* Al(CH3)2 adsorbed on aluminum-terminated RuAl(100) with a precoverage of 2.5 ethylcyclopentadienyl per nm², 1.61 nm² cell: rev-vdW-DF2 (remark: the layer rearranges into a higher form than its reference, and a lower one may exist; an adsorbed state may be short-lived; the search may have missed a lower arrangement of the layer) net Bader charge of the adsorbate 0.46 e, Δφ on adsorption 0.12 eV, highest adsorbate normal-mode frequency (harmonic approximation) 3024 cm-1
* hydroxylated hexagonal La2O3(0001), with 10.0 OH per nm², Cl atom (bonded to Hf, and to 2 La of the surface) of intact adsorbed HfCl4, coverage 0.83 per nm²: r²SCAN ΔSCF on r²SCAN+rVV10 geometries (remark: its lab check passed, but had no case like this; one of several forms of this termination; the surface is metastable, as it has a lower form; a bond of the surface opens; a little less sure, as it converged slowly) Cl 2p3/2 core-level binding energy (CLBE, from the surface's pre-adsorption vacuum level, aligned to one measured peak) 202.16 eV